Task: estimate the HSE06 + SOC result for electrons in SnS2 (R-3m).
Answer: thermopower at 900 K for a doping level of 1e+18 cm⁻³ -685 μV K⁻¹, thermopower at 900 K for a doping level of 1e+19 cm⁻³ -487 μV K⁻¹, thermopower at 900 K for a doping level of 1e+20 cm⁻³ -292 μV K⁻¹ and thermopower at 900 K for a doping level of 1e+21 cm⁻³ -117 μV K⁻¹

Task: estimate the r2SCAN + SOC result for electrons as charge carriers in orthorhombic MgZnSe2 (Pmn21, orthorhombic).
Answer: thermopower at 900 K for a doping level of 1e+18 cm⁻³ -420 μV K⁻¹, thermopower at 900 K for a doping level of 1e+19 cm⁻³ -229 μV K⁻¹ and thermopower at 900 K for a doping level of 1e+20 cm⁻³ -83 μV K⁻¹

Task: estimate the HSE06 + SOC result for hole carriers in BaNiO3-type BaTiSe3.
Answer: thermopower at 900 K for a doping level of 1e+18 cm⁻³ -11 μV K⁻¹, thermopower at 900 K for a doping level of 1e+19 cm⁻³ -7 μV K⁻¹, thermopower at 900 K for a doping level of 1e+20 cm⁻³ 30 μV K⁻¹ and thermopower at 900 K for a doping level of 1e+21 cm⁻³ 134 μV K⁻¹

Q: What does HSE06 + SOC give for electrons in CeTi2O6 (C2/c) (remark: The electrons are so heavy that they may hop rather than move in bands, which the calculation assumes)?
A: The thermopower at 900 K for a doping level of 1e+18 cm⁻³ is -959 μV K⁻¹, the thermopower at 900 K for a doping level of 1e+19 cm⁻³ is -761 μV K⁻¹, the thermopower at 900 K for a doping level of 1e+20 cm⁻³ is -562 μV K⁻¹ and the thermopower at 900 K for a doping level of 1e+21 cm⁻³ is -363 μV K⁻¹.